Within HSE06 + spin-orbit coupling, holes in SnGeTe2 in R3m is found to have a peak thermoelectric power factor per relaxation time at 600 K for a thermopower magnitude of 100 μV/K or more of 8.5 ×10¹⁰ W/(m K² s) and a peak thermoelectric power factor per relaxation time at 900 K for a thermopower magnitude of 100 μV/K or more of 19 ×10¹⁰ W/(m K² s).
Within HSE06 + spin-orbit coupling, free holes in orthorhombic ZnCu$_{2}$SiTe$_{2}$Se$_{2}$ in Fmm2, No. 42 is found to have a thermoelectric power (TEP) at 900 K with doping of 1e+18 per cubic centimetre of 564 uV/K, a thermoelectric power (TEP) at 900 K with doping of 1e+19 per cubic centimetre of 449 uV/K, a thermoelectric power (TEP) at 900 K with doping of 1e+20 per cubic centimetre of 268 uV/K and a thermoelectric power (TEP) at 900 K with doping of 1e+21 per cubic centimetre of 125 uV/K.
Within HSE06 + spin-orbit coupling, luzonite-type GaIn$_{3}$As$_{4}$ in P-43m, No. 215 is found to have a thermoelectric power of the undoped crystal at 300 K with density-of-states scattering of -749 uV/K, a thermoelectric power of the undoped crystal at 600 K with density-of-states scattering of -349 uV/K and a thermoelectric power of the undoped crystal at 900 K with density-of-states scattering of -220 uV/K.
orthorhombic SrSbF$_{5}$ in Pbcm, No. 57 (at 300 K) was studied in r2SCAN, where its wavenumber below which vibrational modes carry 50% of the heat current equals 40 cm^-1 and its wavenumber below which vibrational modes carry 90% of the heat current equals 282 cm^-1.